| compound | symmetry | system | method | quadrupole coupling eQVzz/h of ⁷⁵As [MHz] | net spin on the atom (in its Voronoi cell) [electrons] |
|---|---|---|---|---|---|
| zinc-blende GaAs | F-43m | As-on-Ga antisite adjacent to a Ga vacancy defect, charge -2, spin 1/2, about Cs symmetry, nucleus: As with 4 As at 2.50 to 2.58 Å, part of the defect, 2.58 Å from the atom with the most spin | DD-PBE0 on HSE06 geometries | -55.7 | 0.082 |